H-terminated AlN(0001) apart from the reaction site, reaction NH3(g) + C2H5* → NH2* + C2H6(g) (exchange with a surface group; the molecule's H atom bonds to the surface group's C atom, and the rest of the molecule stays on the surface) at a surface Al atom, θ_H = 0.75 ML, neighbouring Al site occupied by H, cell area 1.00 nm²; transition-state theory on ωB97M-V//r2SCAN+rVV10 (remark: not checked against measurements; a higher saddle may lie on the way; the barrier may be largely the molecule's release from another site); common logarithm of the rate constant in s⁻¹ for the adsorbed reactant to cross the barrier at 1100 °C 7.5; common logarithm of the rate constant in s⁻¹ for the adsorbed reactant to cross the barrier at 1350 °C 8.4; common logarithm of the rate constant in s⁻¹ for the adsorbed reactant to cross the barrier at 1600 °C 9.0
amorphous phase of In-Ga-Zn-O with 3:2:1 cation stoichiometry, O atom (bonded to 2 In and 1 Ga; 3.61 Å from the defect) at interstitial H (charge -1; as H on metal; nearest metals In at 1.8 Å, Ga at 1.9 Å, Ga at 2.3 Å, In at 2.6 Å and Ga at 3.7 Å); r²SCAN (remark: such values missed their lab check; a learned potential made the glass; usually not the lowest form at this charge; includes a lasting rearrangement of the glass; the sign means little, as η is near 1); C_Q (e²qQ/h) of ¹⁷O -4.78 MHz; quadrupole asymmetry parameter η 1
C dangling bond (backed by three C, a C on a Si site of the top layer) with added Br near the interface of SiO2 on the polar faces of 4H-SiC (model 4), depth 1.1 Å in the 4H-SiC, SiO2 on Si-face (0001), interface 1; r²SCAN (remark: one site in one model; the site was built around H, so may be tight; a lower structure may be missing; its depth differs with its charge; not checked against measurements); Br binding energy at fixed charge state q = 0 (free-atom reference, positive = bound) 1.63 eV; E_b(Br) (free-atom reference, E_F = E_V of 4H-SiC, positive if bound) 0.59 eV; energy released on binding a free Br atom with the Fermi level in the middle of the 4H-SiC band gap 1.63 eV; energy released on binding a free Br atom with the Fermi level at the bottom of the 4H-SiC conduction band 1.63 eV
H:Si(100)-2×1 with both atoms of every dimer singly terminated, reaction Si-H* + Al(iBu)3 → Si-Al(iBu)2* + isobutane (ligand exchange on a hydrogen-ended surface), simulation cell of area 1.18 nm²; HSE06-D3(BJ)//r2SCAN+rVV10 (remark: crowded by its periodic images; its k-points omit Γ, so the gap may be too wide); calculated E_gap (thin slab, incl. surface states, TS) 2.13 eV
Pt at the Σ13 (431)[-111] symmetric tilt grain boundary in bcc Mo, one solute atom per 1.01 nm²; r²SCAN (remark: this method missed its lab check); lowest segregation energy, referenced to a substitutional site in bulk Mo (negative values favour segregation) -1.05 eV
amorphous phase of In-Ga-Zn-O with 1:3:6 cation stoichiometry, H atom (neighbours Ga at 1.56 Å (which has 3 O), Zn at 1.98 Å (4 O); nearest O at 2.17 and 2.59 Å) at an O vacancy holding one H (charge 0; as H on metal; the missing O was bonded to 1 In, 2 Ga and 1 Zn; nearest metals Zn at 1.7 Å, Ga at 1.9 Å, Ga at 2.3 Å, In at 2.7 Å and Ga at 3.2 Å); r²SCAN (remark: a learned potential made the glass; it may ionize in a larger cell; this form is never the stable one in HSE06); integrated s spin density within the atom's PAW sphere 0.003 electrons
cleavage by H3PO4 in water of the Si-O bond linking SiH(CH3)2 and OSiH3 in a cluster model of a silylated oxide or low-k film, explicit solvation by 3 extra waters, 1 molar etchant, direct channel, not via an adduct; ωB97M-V/C-PCM//B3LYP-D4 (remark: this method missed its lab check; the change with temperature is unreliable); log10 of the reaction rate per bond in 1/s from the Eyring equation at 80 °C with 1 M etchant -2.7; log10 of the reaction rate per bond in 1/s from the Eyring equation at 160 °C with 1 M etchant -1.5
Hf-N bond-breaking reaction in wet etching of an oxidized hafnium nitride surface (modeled as the cluster HfF3-NH2) by aqueous HF2⁻, explicit solvation by 3 further H2O, 1 mol dm⁻³ etchant, mechanism in which the metal first coordinates the new ligand; B3LYP-D4/C-PCM (remark: this method missed its lab check; the metal has fewer neighbors than in many solids, so may react far more easily than its film; the metal may hold too few waters; ωB97M-V's barriers on metals are below measured ones); ΔG(lower → upper point) at T = 25 °C using the barrier-determining pair from ωB97M-V 51.3 kJ/mol